First-principles data

The (Ta_Hf + In_Hf) complex in baddeleyite-type hafnium oxide (charge -1, spin 1/2, about C1 symmetry, nucleus: O with 3 Hf at 2.16 to 2.25 Å and 1 Ta at 2.17 Å, 2.17 Å from the atom with the most spin) was studied in DD-PBE0 on HSE06 geometries, where its isotropic ¹⁷O hyperfine coupling a equals 1.29 MHz, its axial ¹⁷O hyperfine coupling b (A∥ = a + 2b) equals -3.99 MHz, its quadrupole coupling eQVzz/h of ¹⁷O equals -1.05 MHz and its net spin on the atom (in its Voronoi cell) equals 0.042 electrons.
La at an Mo site in a-Mo2C (mean across local environments, one per site) was studied in PBEsol on r2SCAN geometries (remark: not checked against measurements; a learned potential made the glass; only 1 site gave a value; sites were chosen for an easy hop of the host's atom), where its binding energy to a neighbouring Mo vacancy (positive if they attract) equals 1.20 eV, its barrier to hop into a neighbouring Mo vacancy equals 0.25 eV and its activation energy of the vacancy hop relative to Mo's own (barrier difference less binding) equals -1.66 eV.
Within optB88-vdW on rev-vdW-DF2 geometries, an ordered monolayer of the thiol C11H24S (R-SH → RS* + ½ H2, R = undecyl) on pristine (111) facet of Ni (remark: this kind of calculation missed its lab check) is found to have a packing density with the lowest energy per molecule (out of 3.85, 4.81 and 5.5) of 5.50 molecules/nm².
Within r2SCAN, zb-ZnO:Ga with Ga on 12.5% of cation sites and compensating cation vacancies on 6.25% (unstressed, disorder represented by a single Zn39Ga6O48 quasirandom cell) (remark: not checked against measurements) is found to have an energy relative to the wurtzite phase of 26.3 meV per formula unit.
The (S_N + Ge_Al) complex in aluminum nitride (AlN) (charge -1, spin 1/2, about Cs symmetry, nucleus: N with 4 Al at 1.81 to 2.03 Å, 2.57 Å from the atom with the most spin) was studied in HSE06, where its principal ¹⁴N hyperfine value (smallest in size) equals 4.43 MHz, its principal ¹⁴N hyperfine value (middle in size) equals 4.98 MHz, its principal ¹⁴N hyperfine value (largest in size) equals 9.25 MHz and its core-polarization part of the isotropic ¹⁴N hyperfine coupling equals -0.94 MHz.
A pair made of F in an interstitial position and vanadium on the Si site in 4H-silicon carbide (lowest-energy configuration for each charge state) was studied in DD-r2SCAN (remark: not checked against measurements), where its transition level above valence band (0/-1) equals 1.51 eV, its pressure coefficient of the transition level's height above the valence band (0/-1) equals 12 meV/GPa and its pressure coefficient of the transition level's depth below the conduction band (0/-1) equals -9 meV/GPa.
Within r2SCAN on HSE06 geometries, the (Mg_Al + Hf_Al) complex in α-alumina (space group R-3c) (charge -1, spin 1/2, about C3 symmetry, nucleus: Al with 6 O at 1.86 to 1.99 Å, 3.73 Å from the atom with the most spin) is found to have a quadrupole coupling eQVzz/h of ²⁷Al of 2.56 MHz and a net spin on the atom (in its Voronoi cell) of 0.014 electrons.
FE Hf0.5Zr0.5O2(111) (Pca2_1) between (111)-oriented iridium plates with no voltage across them (6 cation planes thick, ordered alloy, fcc Ir strained to fit the film, abrupt single-domain model, polarization counted from cubic fluorite, with 1/2 O removed and 1/2 N added for each outermost cation at its top interface, polarized away from the top interface, at the interface that the polarization points away from) was studied in r2SCAN+rVV10 (remark: not checked against measurements), where its areal density of contacts from the film's N to the electrode's Ir equals 13.3 per nm², its shortest length of contacts from the film's N to the electrode's Ir equals 2.05 Å, its mean length of contacts from the film's N to the electrode's Ir equals 2.08 Å, its areal density of contacts from the film's O to the electrode's Ir equals 2.2 per nm², its shortest length of contacts from the film's O to the electrode's Ir equals 2.17 Å and its mean length of contacts from the film's O to the electrode's Ir equals 2.17 Å.
The point defect Ni_Al in rhombohedral lanthanum aluminate (space group R-3c) (total magnetization (μB): 0 for q = +1, 1 for q = 0) was studied in HSE06 (remark: such barriers missed their lab check, and real ones can be far lower), where its Marcus capture barrier (electron capture at charge +1) equals 2.06 eV, its classical capture barrier from the configuration-coordinate curves (hole capture at charge 0) equals 0.00 eV and its Marcus capture barrier (hole capture at charge 0) equals 0.00 eV.
Within RPBE//rev-vdW-DF2, the formation of CH3* and OH* from CH3OH* on rhodium (111) precovered with CH2CHCH2 at an areal density of 3.0 × 10¹⁴ cm⁻² (supercell area of 1.01 nm²) (remark: a lower path, on which other bonds change too, may exist) is found to have a reverse activation barrier from the separately adsorbed products of 1.91 eV and an energy of the transition state relative to the gas-phase reactant of 2.58 eV.
Within BEEF-vdW + harmonic transition-state theory on rescaled rev-vdW-DF2 geometries and vibrations, inward hopping of O atoms at the stepped (10-15) facet of Ru (O coverage 14.8 nm⁻² (15 per cell), least strongly bound atom, lowest-energy subsurface site at depth ≤ 2.15 Å → lowest-energy site at depth 2.15–4.3 Å, others stay on the surface) (remark: not checked against measurements) is found to have a log10 of the rate constant in s⁻¹ (200 °C) of -13.6, a log10 of the rate constant in s⁻¹ (300 °C) of -9.0 and a log10 of the rate constant in s⁻¹ (400 °C) of -5.7.
The point defect Mo_i in cadmium telluride (CdTe) was studied in r2SCAN+rVV10 with HSE06 band edges (remark: a lower state may be missing; a further charge may be stable), where its lowest stable charge equals 0.00 e.
An O atom (bonded to 2 Ga and 1 Zn at 1.82 to 2.05 Å) in amorphous 1:3:6 indium-gallium-zinc oxide (sample 7, generated by quenching, no defect introduced) was studied in LAK on r2SCAN geometries (remark: such values missed their lab check; a learned potential made the glass), where its quadrupole coupling C_Q of ¹⁷O equals 4.99 MHz.
The point defect Pd_Ga in gallium arsenide (GaAs) (charge 0, spin 3/2, about Td symmetry, nucleus: As with 3 Ga at 2.45 Å and 1 Pd at 2.46 Å, 2.46 Å from the atom with the most spin, mean of 4 alike) was studied in r2SCAN on HSE06 geometries (remark: the ground state is unsure; the isotropic part lacks core polarization; in a test radical the isotropic part was over 25% off the all-electron value), where its isotropic ⁷⁵As hyperfine coupling a equals 73.3 MHz and its axial ⁷⁵As hyperfine coupling b (A∥ = a + 2b) equals 25.4 MHz.
the gas-phase dissociative ionization e⁻ + Se(tBu)2 → Se(tBu) + tBu⁺ + 2 e⁻ was studied in PBE0-D3(BJ)//ωB97X-D3(BJ) (remark: not checked against measurements), where its thermochemical threshold energy at 0 K equals 8.98 eV.
layered hexagonal (held flat) AlN with Mg on 12.5% of the cation sites and Ge on 12.5% of the cation sites (stress-free, one quasi-random Al36Mg6Ge6N48 cell) was studied in PBEsol (remark: not checked against measurements), where its energy relative to the wurtzite phase equals 200.7 meV per formula unit.
The removal of one surface atom as H2O(g) on initially bare bixbyite In2O3(111), after adsorbing 5.1 HBr per nm² (1.78 nm² cell) was studied in rev-vdW-DF2//r2SCAN+rVV10 (remark: not checked against measurements; a rebuilt layer, which a real surface needn't reach; an upper bound), where its removal energy (at the easiest site found, with any ligands taken from the surface) equals 1.17 eV.
Co(CO)3(NO)* → Co(CO)3* + NO* on Co/Si-terminated CoSi2(110) was studied in optB88-vdW//rev-vdW-DF2 (remark: the same calculation in rev-vdW-DF2 missed its lab check; the saddle has no imaginary mode on a rigid slab; it probably has a faster way to split; the top lies below the separated reactants or products), where its energy of the transition state relative to the gas-phase reactant equals -2.39 eV.
Within r2SCAN, Cu (fcc) sigma-9 (221)[1-10] symmetric tilt boundary containing Hf (solute swapped for a Cu atom 0.5 Å from the plane of the boundary, one per 0.77 nm² of boundary area) (remark: this method missed its lab check) is found to have a segregation energy from a substitutional site in bulk Cu (negative if bound) of 0.15 eV.
An O atom (bonded to 3 In and 1 Zn; 2.94 Å from the defect) at an O vacancy (charge 0; the missing O was bonded to 3 In and 1 Zn; nearest metals In at 2.0 Å, In at 2.1 Å, In at 2.5 Å, Zn at 2.8 Å and In at 3.0 Å) in amorphous In-Zn-O with In:Zn = 2:1 was studied in r2SCAN (remark: not checked against measurements; a learned potential made the glass; it may ionize in a larger cell; with the core hole its sign may differ), where its initial-state O 1s binding-energy shift (relative to its element's mean in the defect-free film) equals 0.22 eV and its initial-state O 1s binding-energy shift (relative to the same atom without the defect) equals 0.04 eV.
The Zn vacancy in zinc telluride (ZnTe) (charge state -2, free-carrier scattering neglected, defect concentration 1 × 10²⁰ cm⁻³, T = 300 K, RTA) was studied in HSE06 (partly with r2SCAN force constants) + T-matrix and Boltzmann transport (remark: the same calculation in r2SCAN missed its lab check on dopants that give free carriers; the defect's scattering is probably a little low; a lower structure may have been missed; this charge state may not be the stable one), where its phonon frequency (below which 50% of the heat is carried) equals 0.88 THz and its phonon mean free path (below which 50% of the heat is carried) equals 260 nm.
Within RPBE, Ru at the coincidence interface of Mo(110) with bcc Ta(110) (one solute atom per 0.63 nm², matched at 9:8 surface cells, rotated by 19.5°, Ta strained by 1.1% and 1.1%) (remark: not checked against measurements; an idealized interface, with no sites tried inside the Ta; an atom of the conductor has entered the other material) is found to have a segregation energy from a substitutional site in bulk Mo (negative if bound) (most stable site) of -1.21 eV.
the transition state for the gas-phase protolysis reaction Zr(OH)2Cl2 + H2O → Zr(OH)3Cl + HCl (singlet-state reaction) was studied in ωB97X-D3(BJ), where its Zr-Cl distance (breaking bond) equals 2.89 Å, its Zr-Cl Mayer bond order (breaking bond) equals 0.33, its H-O distance (breaking bond) equals 1.44 Å, its H-O Mayer bond order (breaking bond) equals 0.19, its Zr-O distance (forming bond) equals 2.05 Å and its Zr-O Mayer bond order (forming bond) equals 0.70.
a free-standing (001) film of 6 cation layers cut from polar orthorhombic (Pca21) HfO2 (polar axis c, 1×2 cell, with 2 × (OH⁻ added on the positive face and H⁺ added on the negative face), doped with 1 Nb for Hf and 1 N for O per 52 Å² cell, dopants in the middle layers) was studied in r2SCAN+rVV10 (remark: not checked against measurements), where its mean change on doping in the bond vectors of cation layer 1 (counted from the polarization's positive face) equals 0.01 Å, its mean change on doping in the bond vectors of cation layer 2 (counted from the polarization's positive face) equals 0.01 Å, its mean change on doping in the bond vectors of cation layer 3 (counted from the polarization's positive face) equals 0.05 Å, its mean change on doping in the bond vectors of cation layer 4 (counted from the polarization's positive face) equals 0.06 Å, its mean change on doping in the bond vectors of cation layer 5 (counted from the polarization's positive face) equals 0.03 Å and its mean change on doping in the bond vectors of cation layer 6 (counted from the polarization's positive face) equals 0.02 Å.
an O vacancy near the interface of SiO2 deposited on the polar faces of Al0.25Ga0.75N (within amorphous SiO2, 1.0 Å from interface 1 (Al0.25Ga0.75N (0001), metal face, against SiO2)) was studied in TASK (remark: one site in one model; shallow levels aren't counted; includes a wider rearrangement of the stack), where its stable charge with the Fermi level at the VBM of Al0.25Ga0.75N equals 2 e.
The reaction Si-H + CH3OH → Si-OCH3 + H2 of one molecule with one Si-H bond in amorphous Si:H at 10 at.% H concentration (cell composition H12Si108) (one 1.49 Å bond picked to give a low product, attacked Si with 1 H + 3 Si and leaving H with 1 Si) was studied in transition-state theory on r2SCAN+rVV10 (remark: not checked against measurements; a learned potential made the glass; some cells of the glass have a lower form; no tunnelling or back reaction), where its log10 of the rate per bond in s⁻¹ (in equilibrium with the gas at 1 bar, 400 °C) equals -4.2 and its log10 of the rate per bond in s⁻¹ (in equilibrium with the gas at 1 bar, 900 °C) equals -0.4.
The point defect Ru_Zn in zinc-blende ZnS (space group F-43m) was studied in HSE06 (remark: less sure for a partly filled d or f shell; the host's gap may be too narrow), where its transition level above valence band (+2/+1) equals 0.51 eV, its transition level below conduction band (+2/+1) equals 2.87 eV, its transition level above valence band (+1/0) equals 1.31 eV, its transition level below conduction band (+1/0) equals 2.07 eV, its transition level above valence band (0/-1) equals 2.15 eV and its transition level below conduction band (0/-1) equals 1.22 eV.
Within r2SCAN+rVV10, a ferroelectric Pca2_1 Hf0.5Zr0.5O2(001) film sandwiched between W(110) electrodes under short-circuit conditions (8 cation planes thick, ordered alloy, bcc W strained to fit the film, single domain, polarization counted from cubic fluorite, with Sn in place of all the outermost cations at its top interface, polarized away from the top interface, at the interface that the polarization points away from) (remark: not checked against measurements; an interface reacted) is found to have a distance from the film's outermost cations to the electrode's first plane of 2.85 Å, a buckling of the electrode's first plane of 0.28 Å, a Bader charge of the nearer half of the electrode of 6.57 e/nm², a mean Bader charge of the film's outermost O of -1.14 e and a greatest height of the film's O beyond its outermost cations of 1.69 Å.
Within ωB97M-V//ωB97X-D3(BJ), the gas-phase reaction CoCp2 + Si(NH2)4 → Co(NH2)Cp + Si(NH2)3(cyclo[CHCHCHCHCH]) (second reactant: a molecular model of an amino group; surface modeled: silicon nitride) (remark: not checked against measurements; the saddle lies below the separated products; another of the model's groups binds in the highest saddle, which may lie too low) is found to have an activation enthalpy at 298 K (from separated reactants, quartet path) of 117.1 kJ/mol.
An O atom (in CO; bonded to C) of reacted CO (turned into C2H3O (with CH3 from the slab, on Si)) on amorphous SiO2 (OSiMe3: 2.1 nm⁻², OH: 2.1 nm⁻²) (surface coverage 0.69 nm⁻²) was studied in r2SCAN+rVV10 (remark: one small patch, and a learned potential made the glass; the surface is metastable, as it has a lower form; other products may be lower), where its bond length O-C equals 1.22 Å and its height above the adsorbate-free surface's top heavy atom equals 0.5 Å.
Within DD-RSH-CAM, the point defect N_As in ordered AlSb0.75As0.25 (space group P-43m) (ordered alloy) is found to have a distance from the N atom to its nearest neighbour, Al (charge 0) of 2.03 Å and a displacement of the N atom from the lattice site (charge 0) of 0.01 Å.
Within r2SCAN, an O atom (bonded to 2 Ga and 1 Zn; 3.28 Å from the defect) at an O vacancy holding one H (charge +1; as H on metal; the missing O was bonded to 1 Ga and 3 Zn; nearest metals Zn at 1.7 Å, Zn at 2.0 Å, Ga at 2.1 Å, Zn at 2.9 Å and Ga at 3.4 Å) in amorphous Ga-Zn-O with Ga:Zn = 1:1 (remark: not checked against measurements; a learned potential made the glass; without the cell's charged background, about 0.2 eV higher per unit of positive charge; with the core hole its sign may differ) is found to have an initial-state O 1s binding-energy shift (relative to its element's mean in the defect-free film) of -0.20 eV and an initial-state O 1s binding-energy shift (relative to the same atom without the defect) of 0.17 eV.